Relaxed structures from a DFT study of the reaction I* + H* → HI(g) (recombinative desorption) at the two atoms of one dimer (Ge-I and Ge-H) on otherwise Cl-covered Ge(001)-2×1

They can include metastable forms and reference structures, such as a clean host or a free molecule. Learned potentials proposed many of the starting structures, and made any amorphous part.

A slab (Cl14Ge112H33I), relaxed in r2SCAN+rVV10 with the first 64 atoms held:
160
Lattice="16.001 0 0 0 16.001 0 0 0 25" pbc="T T F"
H 2 0.829 6
H 6 0.829 6
H 10.001 0.829 6
H 14.001 0.829 6
H 2 3.171 6
H 6 3.171 6
H 10.001 3.171 6
H 14.001 3.171 6
H 2 4.829 6
H 6 4.829 6
H 10.001 4.829 6
H 14.001 4.829 6
H 2 7.171 6
H 6 7.171 6
H 10.001 7.171 6
H 14.001 7.171 6
H 2 8.83 6
H 6 8.83 6
H 10.001 8.83 6
H 14.001 8.83 6
H 2 11.172 6
H 6 11.172 6
H 10.001 11.172 6
H 14.001 11.172 6
H 2 12.83 6
H 6 12.83 6
H 10.001 12.83 6
H 14.001 12.83 6
H 2 15.172 6
H 6 15.172 6
H 10.001 15.172 6
H 14.001 15.172 6
Ge 2 2 7
Ge 6 2 7
Ge 10.001 2 7
Ge 14.001 2 7
Ge 2 6 7
Ge 6 6 7
Ge 10.001 6 7
Ge 14.001 6 7
Ge 2 10.001 7
Ge 6 10.001 7
Ge 10.001 10.001 7
Ge 14.001 10.001 7
Ge 2 14.001 7
Ge 6 14.001 7
Ge 10.001 14.001 7
Ge 14.001 14.001 7
Ge 0 2 8.414
Ge 4 2 8.414
Ge 8.001 2 8.414
Ge 12.001 2 8.414
Ge 0 6 8.414
Ge 4 6 8.414
Ge 8.001 6 8.414
Ge 12.001 6 8.414
Ge 0 10.001 8.414
Ge 4 10.001 8.414
Ge 8.001 10.001 8.414
Ge 12.001 10.001 8.414
Ge 0 14.001 8.414
Ge 4 14.001 8.414
Ge 8.001 14.001 8.414
Ge 12.001 14.001 8.414
Ge 4.028 0 9.822
Ge 7.975 0 9.823
Ge 12.03 0 9.821
Ge 15.975 0 9.823
Ge 4.03 4.001 9.824
Ge 7.972 4.001 9.824
Ge 12.027 3.999 9.821
Ge 15.972 4.001 9.824
Ge 4.027 8 9.823
Ge 7.971 8.001 9.821
Ge 12.025 8 9.822
Ge 15.973 8.001 9.822
Ge 4.03 12 9.824
Ge 7.972 12.001 9.824
Ge 12.027 12.001 9.821
Ge 15.972 12.001 9.824
Ge 2.001 0 11.16
Ge 10.006 0 11.159
Ge 2.001 4 11.159
Ge 10.001 4 11.159
Ge 2 8.001 11.159
Ge 9.996 8 11.158
Ge 2.001 12.001 11.159
Ge 10.001 12.001 11.159
Ge 6 0 11.308
Ge 14.001 0 11.309
Ge 6.002 4.005 11.315
Ge 13.997 4.001 11.309
Ge 6 8.001 11.311
Ge 14 8 11.306
Ge 6.002 11.996 11.316
Ge 13.997 12 11.309
Ge 2.002 2 12.536
Ge 10.007 2 12.534
Ge 2.001 6.001 12.535
Ge 9.998 5.999 12.531
Ge 2.001 10.001 12.535
Ge 9.998 10.002 12.531
Ge 2.002 14.001 12.536
Ge 10.006 14.002 12.534
Ge 6.001 2 12.764
Ge 14 2 12.765
Ge 6.004 6.008 12.777
Ge 13.988 6.001 12.762
Ge 6.003 9.993 12.777
Ge 13.988 9.999 12.762
Ge 6.001 14.001 12.764
Ge 14 14.001 12.765
Ge 0.09 2 14.077
Ge 3.912 2 14.08
Ge 8.093 2 14.07
Ge 11.915 2.002 14.085
Ge 0.081 5.994 14.066
Ge 3.907 6.005 14.087
Ge 8.1 6.015 14.087
Ge 11.898 6.028 14.076
Ge 0.081 10.006 14.066
Ge 3.907 9.997 14.088
Ge 8.099 9.987 14.087
Ge 11.898 9.973 14.077
Ge 0.089 14 14.077
Ge 3.912 14.001 14.08
Ge 8.093 14.003 14.071
Ge 11.914 13.998 14.085
Ge 0.739 -0.001 15.332
Ge 3.261 0 15.335
Ge 8.738 0 15.331
Ge 11.259 0 15.337
Ge 0.736 4.001 15.332
Ge 3.259 4.001 15.335
Ge 8.741 3.998 15.325
Ge 11.262 4.017 15.32
Ge 0.712 8 15.313
Ge 3.23 8.001 15.342
Ge 0.736 11.999 15.331
Ge 3.259 12.001 15.336
Ge 8.741 12.003 15.324
Ge 11.262 11.985 15.32
Ge 8.78 8.001 15.358
Ge 11.284 8.001 15.378
H 11.807 8 16.815
Cl 7.995 0.002 17.349
Cl 8.008 3.938 17.349
Cl 11.989 4.07 17.349
Cl 15.924 8 17.32
Cl 11.99 11.933 17.349
Cl 8.006 12.061 17.347
Cl 3.995 0.001 17.357
Cl 11.991 0 17.36
Cl 15.999 0 17.352
Cl -0.001 4.004 17.353
Cl 3.994 4.003 17.357
Cl 3.891 8.002 17.39
Cl 3.993 12.001 17.358
Cl 15.999 11.997 17.353
I 7.917 8.004 17.722
